| Formula | Symmetry | System | Functional | Remark | Result |
|---|---|---|---|---|---|
| monoclinic ZrO2 | P21/c, monoclinic | Hf(Zr)-Al(Zr), charge 0, spin 1/2, about C1 symmetry, nucleus: O with 3 Zr at 2.05 to 2.20 Å, 2.76 Å from the atom with the most spin | DD-PBE0 on HSE06 geometries | a lower, rearranged state exists | a_iso(¹⁷O) -8.11 MHz; ¹⁷O anisotropic hfi parameter (A∥ − a)/2 -7.29 MHz; spin-up minus spin-down electron count in the atom's Voronoi cell 0.041 electrons |
| alpha-Al2O3 | R-3c, rhombohedral | Ge(Al)-Ca(Al), charge +2, spin 1, about C1 symmetry, nucleus: O with 4 Al at 1.87 to 2.19 Å and 1 O at 2.14 Å, with the most spin | HSE06 | - | a_iso(¹⁷O) -28.3 MHz; ¹⁷O anisotropic hfi parameter (A∥ − a)/2 -43.2 MHz; ¹⁷O quadrupolar coupling constant CQ -9.08 MHz; quadrupolar asymmetry parameter ηQ 0.36; spin-up minus spin-down electron count in the atom's Voronoi cell 0.526 electrons; PAW-sphere s spin population of the atom 0.011 electrons |
| baddeleyite-type HfO2 | - | Cu(i)-Y(Hf), charge +1, spin 1/2, about C1 symmetry, nucleus: O with 1 Cu at 1.91 Å and 3 Hf at 2.13 to 2.19 Å, 1.91 Å from the atom with the most spin | PBEsol on HSE06 geometries | - | a_iso(¹⁷O) -27.0 MHz; ¹⁷O anisotropic hfi parameter (A∥ − a)/2 -19.1 MHz; ¹⁷O quadrupolar coupling constant CQ -3.59 MHz; spin-up minus spin-down electron count in the atom's Voronoi cell 0.114 electrons |
| HfZrO4 | Pc | La on Zr's site next to W on Hf's site, polar orthorhombic phase, Hf and Zr in alternate (001) planes, charge 0, spin 1/2, about C1 symmetry, nucleus: O with 1 W at 1.94 Å, 1 Zr at 2.24 Å and 1 Hf at 2.25 Å, 1.94 Å from the atom with the most spin | PBEsol on HSE06 geometries | - | a_iso(¹⁷O) 2.00 MHz; ¹⁷O anisotropic hfi parameter (A∥ − a)/2 -8.73 MHz; ¹⁷O quadrupolar coupling constant CQ 3.40 MHz; spin-up minus spin-down electron count in the atom's Voronoi cell 0.066 electrons |